Computed values

Heusler Co2MnSb in Fm-3m / DFT (PBEsol) / average v$_{F}$: 3.526 10⁵ m/s / G$_{H}$: 75.79 GPa / E$_{VRH}$: 199.2 GPa / C11: 237.5 GPa / C12: 149.8 GPa / C44: 109.3 GPa
GdBa in Pm$\bar{3}$m, (001) biaxial strain, ε = -1% / r2SCAN meta-GGA / average v$_{F}$: 3.919 10⁵ m/s / largest atomic spin magnetic moment: 7.052 μB
InLi$_{2}$Sb in P4/mmm, (001) biaxial strain, ε = +2.4% / DFT (PBEsol) (remark: doubtful) / average v$_{F}$: 9.145 10⁵ m/s
TiSe$_{2}$ in P$\bar{3}$m1, with the lattice vectors of SnSe$_{2}$ / LDA (VWN) / average v$_{F}$: 2.014 10⁵ m/s
GaAuTe$_{2}$ in P3m1, (0001) biaxial strain, ε = +2% / RPBE (remark: doubtful) / average v$_{F}$: 3.487 10⁵ m/s
L10 NiAu / MS2 (remark: doubtful) / average v$_{F}$: 3.906 10⁵ m/s
Ag in Fm-3m / DFT (PBE) / average v$_{F}$: 13.88 10⁵ m/s / G$_{H}$: 27.63 GPa / E$_{VRH}$: 75.34 GPa / C11: 111.9 GPa / C12: 82.13 GPa / C44: 41.79 GPa; vs experiment: shear modulus 30.3 GPa (fcc), Young's modulus 82.7 GPa (fcc), C11 124 GPa (single crystal, 300 K), C12 89.7 GPa (fcc, single crystal, 298 K), C44 46.12 GPa (single crystal, 293 K, adiabatic)
BiSe in P6$_{3}$mc / PBE+D3(BJ) (remark: doubtful) / average v$_{F}$: 4.458 10⁵ m/s
1T-PtTe$_{2}$, (10$\bar{1}$0) biaxial strain, ε = -1% / PBE+D3(BJ) (remark: doubtful) / average v$_{F}$: 5.452 10⁵ m/s
CoF in Fm-3m, at 10 GPa / DFT-LDA / average v$_{F}$: 1.625 10⁵ m/s / spin polarization near E$_{F}$: -96.58 % / largest atomic spin magnetic moment: 2.021 μB
Ru$_{2}$TaTi in Fm$\bar{3}$m, pressure: 6 GPa / revPBE / average v$_{F}$: 3.457 10⁵ m/s
BiCuAgPd in P3m1, with the lattice vectors of PdAgCuIn / DFT (PBEsol) (remark: doubtful) / average v$_{F}$: 7.788 10⁵ m/s
NbAs$_{2}$ in I4/mmm / r2SCAN+rVV10 (remark: doubtful) / average v$_{F}$: 8.407 10⁵ m/s
PbNbCSn in P3m1, at 1 GPa / DFT (PBE) (remark: doubtful) / average v$_{F}$: 3.841 10⁵ m/s
alpha′-Ag3In in Pm-3m, +1.6% biaxial strain in the (111) plane, other dimensions held / PBE+D3(BJ) / average v$_{F}$: 11.92 10⁵ m/s / energy relative to the unstrained structure: 5.170 meV atom⁻¹ / average in-plane stress (tensile positive): 2.900 GPa
L11 NiCu in R-3m, -0.8% uniaxial strain along [1-100] / WC / average v$_{F}$: 3.652 10⁵ m/s